compound & symmetry & theory & result \\
\hline
orthorhombic CrTaO$_{5}$ & Pnma & r²SCAN+U & Cr-site V$_{zz}$ -5.47 ×10²¹ V/m²; Cr quadrupolar asymmetry parameter η$_{Q}$ 0.03; Cr quadrupolar coupling constant C$_{Q}$ (absolute value) 19.9 MHz; highest NQR transition frequency for Cr 9.93 MHz; Ta-site V$_{zz}$ -4.24 ×10²¹ V/m²; Ta quadrupolar asymmetry parameter η$_{Q}$ 0.74 \\
orthorhombic CeRuS$_{3}$ & Pnma & r²SCAN shifted to the HSE06 gap & calculated absorption onset relative to the band gap 0.11 eV; absorption threshold for vertical transitions at α = 10 μm⁻¹ 1.25 eV; direct-transition absorption coefficient α(589 nm) 45 per μm; ideal PCE at 0.5 μm absorber thickness (direct transitions only) 29.1 % \\
orthorhombic Y$_{2}$PtAuGa$_{4}$ & Amm2 & r2SCAN & unscreened Drude ħω_p 3.58 eV; unscreened plasma energy (minimum over polarisation directions) 2.88 eV; energy of the lowest plasmon mode 14.20 eV; fraction of incident sunlight absorbed by an opaque specimen 45 %; luminous transmittance of a 10 nm thick film 21 %; spectral extent of optical hyperbolicity 0.00 eV \\
orthorhombic Pd$_{5}$Zn$_{2}$In & Pbam & r2SCAN & In quadrupolar coupling constant C$_{Q}$ (absolute value) 150 MHz; highest NQR transition frequency for In 24.2 MHz \\